| compound | symmetry | method | non-SOC r2SCAN band gap [eV] |
|---|---|---|---|
| K₄BaP₂S₈ | Ibam, orthorhombic | r²SCAN | 3.25 |
| sodium octahydrotriborate | Pmmn, orthorhombic | r²SCAN | 5.32 |
| TlTaOBr₄ | C2, monoclinic | r²SCAN | 1.69 |
| RbLaSeS | R3m | r²SCAN | 2.73 |
| CsRbAuSb | P2₁/m, monoclinic | r²SCAN | 1.19 |
| BaY₂ZnS₅ | I4/mcm, tetragonal | r²SCAN | 1.51 |
| Rb₃Na₂PbF₉ | P3̄m1, trigonal | r²SCAN | 2.06 |
| C₈H₁₀Br₃NO₈Pb | P1̄, triclinic | r²SCAN | 3.04 |
| ordered AgGaSe₀.₅S₁.₅ | C2, monoclinic | r²SCAN | 1.39 |
| InZrF₅ | C2/c, monoclinic | r²SCAN | 3.56 |
| AgIn₂SbTe₂ | Cmc2₁, orthorhombic | r²SCAN | 0.25 |
| BaCa₂OsO₆(O₂) | P1̄, triclinic | r²SCAN | 0.15 |
| C₁₃H₂₈N₂O₁₃ | P1, triclinic | r²SCAN | 5.75 |
| LaMg₃As₃ | R3̄, rhombohedral | r²SCAN | 1.46 |
| C₅H₄N₂O₅Sr | P2₁/c, monoclinic | r²SCAN | 3.86 |
| ordered Rb₂KSb₀.₅As₀.₅ | P6̄m2, hexagonal | r²SCAN | 0.47 |